Simulation summary

optB88-vdW gives the indium gallium germanide In₃Ga₄Ge₂ (P6̄2m, no. 189) a density of states within about 0.2 eV of the Fermi energy of 0.386 states/eV per atom.
DFT-HSE06 predicts that the (101̄0) facet of Sc-Zn-In compound ScZnIn (P6̄2m, no. 189) (d_slab = 13.1 Å) has a calculated electronic band gap of 0.0 eV.
DFT-r2SCAN predicts that the (010) facet of gallium aluminum nitride GaAlN₂ (Pna2₁, no. 33) (d_slab = 6.3 Å) has a conduction band minimum below the vacuum level of 3.3 eV.
WC predicts that the neutral oxygen self-interstitial (Oᵢ) in indium tantalum oxide InTaO₄ (Pnc2, no. 30) (pure-element reservoirs, 24-atom supercell) (remark: doubtful: it includes the strain energy of another functional's geometry) has a formation energy E_f of 1.5 eV.
DFT-r2SCAN predicts that the (010) facet of Ir-Rh compound Ir₇Rh₃ (C2/m, no. 12) (d_slab = 5.7 Å) has a WF of 5.3 eV.
GAM gives the (11-20) surface of TlMnAsI6 (P312) (3.7 Å film) (remark: doubtful: it includes the strain energy of another functional's geometry) a surface energy of 0.0 J/m^2.
DFT-r2SCAN predicts that the (100) surface of Ag3In (I4/mmm) (4.2 Å film) has a WF of 4.2 eV.
DFT-HSE06 predicts that the (112̄0) facet of molybdenum aluminum nitride MoAlN₂ (P3m1, no. 156) (d_slab = 7.5 Å) (remark: doubtful: it includes the strain energy of another functional's geometry) has a surface energy of 0.9 J/m^2.
MACE-MPA-0 (machine-learned potential) gives the (010) facet of manganese rhodium silicide Mn₂Rh₃Si (Cmmm, no. 65) (d_slab = 18.9 Å) a surface energy of 1.9 J/m^2.
r2SCAN-L gives the gold indium phosphide Au₄InP₁₀ (R3m, no. 160) a density of states within about 0.4 eV of the Fermi energy of 0.279 states/eV per atom.
BLYP gives the (101) facet of Co-Ni compound CoNi₅ (P4/mmm, no. 123) (d_slab = 11.9 Å) (remark: doubtful: it includes the strain energy of another functional's geometry) a surface energy of 1.5 J/m^2.
DFT-HSE06 predicts that the (001) facet of BiBaBO₄ (C2/m, no. 12) (d_slab = 12.8 Å) has an ionization potential of 5.9 eV.
PET-OMAD-S (machine-learned potential) predicts that Al₂GaIn₃As₅P (Cm, no. 8) has a heat of formation of -0.3 eV per atom.
HISS gives the (100) facet of Ba-Mg-In compound Ba₂Mg₆In (C2/m, no. 12) (d_slab = 21.2 Å) a WF of 2.6 eV.
rev-vdW-DF2 predicts that the (10-11) surface of La2Pd6Sn (P-3m1) (7.7 Å film) has a calculated electronic band gap of 0.0 eV.
r2SCAN+D3(BJ) gives germanium-site indium (In_Ge) in Y₂GeMoO₈ (I4̄, no. 82) (sublattice concentration 1/4) a total spin moment per cell of 1 Bohr magnetons and a largest atomic spin magnetic moment of 0.131 Bohr magnetons.
DFT-HSE06 predicts that the (100) facet of Nb-Rh-Au compound NbRhAu (I4mm, no. 107) (d_slab = 8.4 Å) has a WF of 4.3 eV.
DFT-r2SCAN predicts that oxygen-site nitrogen (N_O) (next to 1 H and 1 S) in H₂CoSO₅ (C2/c, no. 15) (5% N doping) has a calculated maximum gap around the Fermi energy of 1.018 eV and a calculated highest occupied to lowest unoccupied eigenvalue gap of 0.031 eV.
rev-vdW-DF2 predicts that neutral zirconium on the hafnium site (Zr_Hf) in hafnium zirconium tin nitride HfZrSnN (P6̄m2, no. 187) (supercell of 32 atoms) has a density of states within about 0.4 eV of the Fermi energy of 0.441 states/eV per atom.
HSEsol gives the Sc-Au-Zn-Ga compound Sc₄AuZnGa₂ (R3̄m, no. 166) a density of states within about 0.4 eV of the Fermi energy of 0.442 states/eV per atom.
optB88-vdW predicts that the strontium yttrium rhodium antimonide Sr₂YRh₄Sb₃ (P4̄m2, no. 115) has a density of states within about 0.4 eV of the Fermi energy of 0.675 states/eV per atom.
DFT-r2SCAN gives the (010) facet of lanthanum oxide LaO₂ (Amm2, no. 38) (d_slab = 7.4 Å) a conduction band minimum below the vacuum level of 1.9 eV.
BEEF-vdW gives ruthenium-site nickel (Ni_Ru) in Ti-Ru compound Ti₃Ru (Cmcm, no. 63) (sublattice concentration 1/8) a substitution energy of 0.8 eV.
DFT-r2SCAN gives the (11-20) surface of eta-Ti3N2 (R-3m) (6.0 Å film) an average nearest-neighbour interatomic distance of 1.975 Å, a vertical distance between the film's topmost and bottommost nuclei of 4.380 Å and a shortest interatomic distance of 1.887 Å.